Computed values

TiW2 (space group C2/m), (001) facet, 9.0 Å thin film
functional: r²SCAN+SOC
remark: doubtful: it includes the strain energy of another functional's geometry
γ_surf: 2.96 J/m2

NiCu (space group C2/m), (100) surface, 13.6 Å film
functional: DFT (PBEsol)
γ_surf: 2.35 J/m2

ordered Mo0.5W0.5N (space group P-6m2), (11-20) facet, 4.3 Å thin film
functional: DFT (PBEsol)
γ_surf: 2.33 J/m2

MoGeSi (space group Cmcm), (001) facet, 11.6 Å thin film
functional: SevenNet-0 (machine-learned potential)
γ_surf: 0.90 J/m2